DFT results

crystal, case, theory, remark, result
amorphous SiO₂ surface bearing 4.1 OH groups per nm², "reaction MoOF4 → MoOF3* + F* (opening one of the surface's Si-O bonds), supercell area of 1.45 nm²", rev-vdW-DF2//r2SCAN+rVV10, not checked against measurements; one patch of a glass that a learned potential made; the slab has a lower form, "reaction energy with the products still adsorbed, referenced to the separated reactants -1.17 eV"
surface reaction CH₂_ads → CH_ads + H_ads on single-crystal Ir(111), -, r2SCAN+rVV10//rev-vdW-DF2, not checked against measurements, ΔEr (each adsorbed species calculated separately) -0.85 eV
elementary step Al(N(CH₃)₂)Cl₂* → AlCl₂* + N(CH₃)₂* over γ-TiAl(110) with Al termination, -, RPBE//rev-vdW-DF2, this method puts whole depositions too far uphill, ΔEr (each adsorbed species calculated separately) 0.34 eV
amorphous WO₃ with 4.1 OH/nm² (model of the native oxide on W), "reaction O-H* + Hf(NO3)4 → O-Hf(NO3)3* + HNO3, supercell area of 1.46 nm²", HSE06-D3(BJ)//r2SCAN+rVV10, not checked against measurements; one patch of a glass that a learned potential made; the path is probably at a poor site, "reaction energy with the products still adsorbed, referenced to the separated reactants -1.08 eV; ΔE_rxn (separated reactants → separated products) -1.09 eV; ΔE_des (gaseous product) -0.02 eV"
Rh(111) with 1.0 Br per nm² on its terrace, "etch step *RhBr2 + *Br → RhBr3(g) (the Rh is an adatom, and takes Br from the terrace), 0.99 nm² cell", r2SCAN+rVV10, not checked against measurements; r2SCAN+rVV10's magnetism here may be an artefact; the open-shell product is less sure, ΔE to the separated products 6.12 eV; E_des (from the most stable adsorbed form found) 5.83 eV
decomposition of surface-bound CH₃CHCHC to CH₂CHCHC* and H* on Ru/Si-terminated CsCl-type RuSi (110), -, optB88-vdW//rev-vdW-DF2, not checked against measurements, ΔEr (each adsorbed species calculated separately) 0.45 eV
surface reaction CH₂C(O)CHC(C)O_ads → CH₂C(O)CHCC_ads + O_ads on single-crystal Ru(10-11), -, r2SCAN+rVV10//rev-vdW-DF2, not checked against measurements, ΔEr (each adsorbed species calculated separately) -0.77 eV
CHNH(ads) → CNH(ads) + H(ads) on Si-terminated tetragonal WSi₂(112), -, rev-vdW-DF2, not checked against measurements; the surface itself rearranges, ΔEr (each adsorbed species calculated separately) -0.03 eV
bare platinum(111), "reaction [C2H4O]H* + MoO2Cl2 → [C2H4O]MoO2Cl* + HCl at a full inhibitor layer of ethanol (bound by EtOH → C2H5O* + ½ H2; 4.2 per nm²), less one molecule per cell,, supercell area of 1.67 nm²", rev-vdW-DF2//r2SCAN+rVV10, not checked against measurements, "reaction energy with the products still adsorbed, referenced to the separated reactants -0.14 eV; ΔE_rxn (separated reactants → separated products) -0.10 eV"
scission of Si₃H₈* into SiH₃SiHSiH₃* and H* on the (011) face of PtSi terminated by Si (axes b < a < c), -, RPBE//rev-vdW-DF2, not checked against measurements, ΔEr (each adsorbed species calculated separately) -1.44 eV
surface reaction cyclo[CH₂CHCHCHCHCHCHCH](ads) → cyclo[CHCHCHCHCHCHCHCH](ads) + H(ads) on Cu(111), -, rev-vdW-DF2, not checked against measurements, ΔEr (each adsorbed species calculated separately) -0.12 eV
the reaction Mo(Cp)* → Mo(cyclo[CCHCHCHCH])* + H* on Mo(321), -, RPBE//rev-vdW-DF2, this method puts whole depositions too far uphill, ΔEr (each adsorbed species calculated separately) -0.54 eV
amorphous TiO₂ surface bearing 4.1 OH groups per nm², "reaction O-H* + HfCl4 → O-HfCl3* + HCl at a full inhibitor layer of trimethoxy(propyl)silane (bound by Si(nPr)(OMe)3 + H* → SiC5H13O2* + CH4O; 2.0 per nm²), less one molecule per cell,, supercell area of 1.46 nm²", r2SCAN+rVV10, not checked against measurements; one patch of a glass that a learned potential made, "reaction energy with the products still adsorbed, referenced to the separated reactants -1.25 eV; ΔE_rxn (separated reactants → separated products) -0.68 eV"
reaction Ni(CH2CHCH2)(Cp)* → Ni(CH2CHCH2)* + (Cp)* on Ni(111), -, r2SCAN+rVV10//rev-vdW-DF2, this method puts whole depositions too far uphill, ΔEr (each adsorbed species calculated separately) -1.48 eV
reaction Ru(tmm)(CO)3* → Ru(CH2C(CH)CH2)(CO)3* + H* on Al-terminated RuAl(100), tmm: trimethylenemethane, RPBE//rev-vdW-DF2, this method puts whole depositions too far uphill, ΔEr (each adsorbed species calculated separately) -1.16 eV
the reaction Al(CH2CHCH2)I* → Al(CH2CHCH2)* + I* on Al/Ni-terminated NiAl(110), -, rev-vdW-DF2, this method puts whole depositions too far uphill, ΔEr (each adsorbed species calculated separately) 0.03 eV
the reaction CH2N* → CH2* + N* on Si-terminated hexagonal MoSi2(10-11), -, rev-vdW-DF2, not checked against measurements, ΔEr (each adsorbed species calculated separately) -0.13 eV
bare (100) face of TiN, "reaction Mo(NtBu)2(NMe2)2 → Mo(NtBu)2(NMe2)* + NMe2* (Mo(NtBu)2(NMe2)2 = bis(tert-butylimido)bis(dimethylamido)molybdenum) at a full inhibitor layer of 3-hexyne (bound by hexyne → C6H9* + ½ H2; 2.8 per nm²), supercell area of 1.78 nm²", r2SCAN+rVV10, "not checked against measurements; a product has no bond to the surface, and might desorb; other bonds change too; the inhibitors move aside, over an unknown barrier", "reaction energy with the products still adsorbed, referenced to the separated reactants 0.34 eV"
bare tungsten(110), "reaction [C2H3O2]* + MoO2Cl2 → Cl* + [C2H3O2]MoO2Cl* at a full inhibitor layer of acetic acid (bound by AcOH → C2H3O2* + ½ H2; 7.4 per nm²), less one molecule per cell,, supercell area of 1.48 nm²", r2SCAN+rVV10, not checked against measurements, "reaction energy with the products still adsorbed, referenced to the separated reactants -0.35 eV"
"otherwise clean 2×1 surface of fully strained Si₀.₅Ge₀.₅(001) on Si, in-plane strain −2.0%", "reaction SiH2CH3* → SiH(CH3)* + H* (decomposition of an adsorbed fragment; the group's H moves to a surface Si atom that is three or more bonds from its site, and its Si atom bonds to a surface Ge atom that is two bonds from its site) at the two atoms of one dimer (Si-SiH2CH3 and Si-H), surface supercell of 2.36 nm²", r2SCAN+rVV10, "not checked against measurements; a state with two lone dangling bonds may have a lower, spin-polarized form; one random arrangement of the alloy", reaction energy ΔE -0.30 eV
"H-passivated Si(001)-2×1, except at the reaction site, with a single Sn atom in the closest non-bonded top-layer site of the same type", "reaction Cl* + H* → HCl(g) (recombinative desorption) at neighbouring atoms of two dimers in one row (Si-Cl and Si-H), surface supercell of 2.36 nm²", RPBE//r2SCAN+rVV10, not checked against measurements, E_rxn to fully separated products 2.75 eV
otherwise hydrogen-terminated silicon (001)-(2×1) with one antimony atom just below the adsorption site, "reaction Cl* + H* → HCl(g) (recombinative desorption) at neighbouring atoms of two dimers in one row (Si-Cl and Si-H), surface supercell of 2.36 nm²", rev-vdW-DF2//r2SCAN+rVV10, not checked against measurements; its electronic state is in doubt, E_rxn to fully separated products 1.96 eV; desorption energy of the volatile product 0.13 eV
SiH₂Cl₂* → SiHCl₂* + H* on Si-terminated C54-TiSi₂(111) with 8.8 Br/nm² preadsorbed, A = 1.36 nm², optB88-vdW//rev-vdW-DF2, "not checked against measurements; the surface itself rearranges; the layer rearranges into a lower form than its reference; the layer rearranges into a higher form than its reference, and a lower one may exist; an adsorbed state may be short-lived; the layer has a lower arrangement that the search missed; the search may have missed a lower arrangement of the layer; may include a further rebuilding of the surface; the layer is metastable", ΔEr (each adsorbed species calculated separately) 0.33 eV
"fluorinated β-Ga₂O₃(010), θ(F) = 11.6 nm⁻²", "ligand transfer F* + Ga(CH3)3 → CH3* + GaF(CH3)2, which hands CH3 to a top Ga atom (originally bonded to 3 F and 2 O), cell area 1.37 nm²", HSE06-D3(BJ)//r2SCAN+rVV10, "not checked against measurements; the surface is metastable, as it has a lower form", "final-state energy before desorption, relative to the separated reactants -2.57 eV; energy change of reaction at infinite separation of reactants and products, using the lowest-energy form of the surface found -0.59 eV"